Computed values

Compound & Symmetry & Case & Functional & Result \\
\hline
ScTeCl & - & atomically thin sheet, -1% uniaxial strain along the shortest lattice vector & DFT (r2SCAN) & ionisation energy 7.3 eV \\
Ag3In4 & I4/mmm & +3% biaxial strain in the (001) plane & PET-OMat-S (machine-learned potential) & V/N 23 Å3/atom \\